crystal & symmetry & system & method & calculated energy gap [eV] \\
\hline
WRu3O8 & C2/m & - & r²SCAN & 0.00 \\
antifluorite Na2Se & Fm-3m & -1% biaxial strain in the (110) plane & GW (G0W0@PBE) & 3.57 \\